Computed values

- amorphous InGaZnO4 with a low mass density of 5.24 g cm⁻³, O atom (bonded to 1 In, 1 Ga and 1 Zn at 1.84 to 2.09 Å), non-defective cell, melt-quench realization 5: HSE06 on r2SCAN geometries (remark: such values missed their lab check; a learned potential made the glass) C_Q (e²qQ/h) of ¹⁷O 3.99 MHz
- α-cristobalite SiO2(101) with 4.9 single Si-OH groups per nm², reaction O-Hf(OMe)3* + H → O-Hf(OMe)2* + MeOH (ligand's removal by a hydrogen atom; following O-H* + Hf(OMe)4 → O-Hf(OMe)3* + MeOH; the grafted Hf is bonded to one O and one OH of the surface), A = 1.63 nm² per surface cell: transition-state theory on RPBE//r2SCAN+rVV10 (remark: not checked against measurements; the products lie above the transition state) log10(rate/s⁻¹) per free site from the gas at 1 Torr, 100 °C -2.1, log10(rate/s⁻¹) per free site from the gas at 1 Torr, 200 °C -0.6, log10(rate/s⁻¹) per free site from the gas at 1 Torr, 300 °C 0.3, log10(rate/s⁻¹) per free site from the gas at 1 Torr, 400 °C 0.9